scandium sulfide (Sc5S2) (C2/c, no. 15), (110) surface plane, d_slab = 11.0 Å
functional: r2SCAN
electron work function: 3.19 eV

cesium technetium fluoride (Cs2TcF6) (P-3m1, no. 164), (11-20) surface plane, d_slab = 12.4 Å
functional: r2SCAN+SOC
electron work function: 4.21 eV

Hf3Zr2Se10, V substituting for Zr in a sheet, 1 in 4
functional: HSE06
remark: doubtful
electron work function: 6.18 eV

intermetallic Sr2Bi3 (Pnna, no. 52), (001) surface plane, d_slab = 6.6 Å
functional: HSE06
electron work function: 3.60 eV